Computed values

intermetallic HfCoGa (P-62m, No. 189) by DFT-r2SCAN (remark: the magnetic order is undecided) → largest atomic magnetic moment 0.90 Bohr magnetons, Js 0.07 T, absolute spin polarisation at the Fermi level 0.00 %, magnetic energy difference ΔE = E_other − EFM (lowest-energy other order) -19 meV per magnetic atom
Ta6MoFe (I4/mmm) by DFT-r2SCAN → largest atomic magnetic moment 1.64 Bohr magnetons, Js 0.00 T, absolute spin polarisation at the Fermi level 0.00 %, magnetic energy difference ΔE = E_other − EFM (lowest-energy other order) -18 meV per magnetic atom
calcium manganese tin oxide CaMnSnO4 (Imma, No. 74) by r2SCAN+U → largest atomic magnetic moment 4.26 Bohr magnetons, Js 0.00 T, magnetic energy difference ΔE = E_other − EFM (lowest-energy other order) -3 meV per magnetic atom
cadmium zinc iridium telluride Cd8Zn3IrTe12 (P1, No. 1) by r2SCAN+rVV10 → largest atomic magnetic moment 1.29 Bohr magnetons, Js 0.00 T, magnetic energy difference ΔE = E_other − EFM (lowest-energy other order) -40 meV per magnetic atom